Simulation summary

MACE-MPA-0 (machine-learned potential) run on Cu2Ni4Pd [Cm] finished: polycrystalline shear modulus in the Voigt-Reuss-Hill approximation = 68.94 GPa, aggregate Young's modulus Y (VRH) = 181.7 GPa, highest Γ-point phonon frequency of the simulation cell = 233.0 cm⁻¹, ΔH_mix relative to Cu2Pd5 (C2/m) and Cu2Ni5 (C2/m) = 17.93 meV/atom, polycrystalline Poisson's ratio ν (Hill average) = 0.318, longitudinal wave speed cL in a polycrystal = 5.265 km/s